Formula; Space group; System; Theory; Workfunction [eV]; lab value
CuTi2(101) surface; I4/mmm; terminated by Cu over Ti; r2SCAN; 4.16; -
NbO (niobium monoxide); Pm-3m; (110) facet, terminated by NbO over Nb2O2; r2SCAN; 3.05; -
WTa2(101) surface; I4/mmm; terminated by Ta over W; r2SCAN; 3.81; -
Mn (manganese metal); I-43m; (211) facet, terminated by Mn over 3 Mn; r2SCAN; 3.83; Mn (I-43m): work function = 3.76 eV (photoelectric)